## ZrRhAs (space group F-43m)
GGA-PBEsol results
εs: 23

## Mg₂Si₂P₃Bi (space group C2, monoclinic)
GGA-PBEsol results
remark: doubtful
εs: 15

## InSiS₃ (space group P3̄1m, trigonal)
r2SCAN+D4 results
εs: 11

## PdF₄ (space group Fdd2, orthorhombic)
r2SCAN+D3(BJ)-ATM results
εs: 5

## Li₂AlIrO₄ (space group P2/m, monoclinic), +2% (100) biaxial strain
r²SCAN results
εs: 22

## Rb₄SSe (space group P4/mmm, tetragonal), +1% (001) biaxial strain
GAM results
εs: 7

## TaNb₃N₄O₄ (space group Cm, monoclinic)
r²SCAN results
εs: 52

## Zn₅S₃Se₂ (space group I4̄m2, tetragonal)
GGA-PBEsol results
εs: 10

## Li₂TlBiI₄Br₂ (space group P1, triclinic)
r²SCAN results
εs: 15

## H₄PbNCl₃ (space group R3, rhombohedral)
GGA-PBEsol results
εs: 15

## MgCdO₂ (space group R3̄m, rhombohedral)
LDA+U results
εs: 14

## CaZnSi₂N₄ (space group I4̄, tetragonal)
r2SCAN+D4 results
εs: 12

## BaC2 (space group C2/m), on the lattice of CaC2
r²SCAN results
remark: doubtful: a control may not isolate what it is meant to, or may not be quite as described
εs: 9

## Li₂LaGaO₄ (space group I4̄2m, tetragonal)
r2SCAN+D3(BJ)-ATM results
εs: 14

## Mg₂CdZnS₄ (space group R3m, rhombohedral)
r²SCAN results
εs: 30

## RbKCa₂As₂ (space group P4mm, tetragonal)
GGA-PBEsol results
εs: 14